r²SCAN+U with independent particles and HSE06's gap, at long wavelengths run on TiV2O4 (Fd-3m), gap: HSE06, wavelength: 589, thickness: 30 finished: long-wave refractive index by independent particles = 2.48, long-wave birefringence by independent particles = 0.011